formula & case & method & remark & quadrupole coupling eQVzz/h of ²⁷Al [MHz] \\
\hline
aluminum nitride & Ge$_\text{Al}$–O$_\text{N}$ pair, charge -1, spin 1/2, about C1 symmetry, nucleus: Al with 1 O at 1.84 Å and 3 N at 1.90 to 1.96 Å, 2.77 Å from the atom with the most spin & PBEsol on HSE06 geometries & this charge is never the stable one; the sign means little, as η is near 1 & -3.41 \\